Simulation summary

1. BaIrZnIn (space group R3m): BLYP DOS near EF (about ±0.2 eV) 0.617 states/eV per atom, mean Fermi velocity ⟨vF⟩ 3.439 10⁵ m/s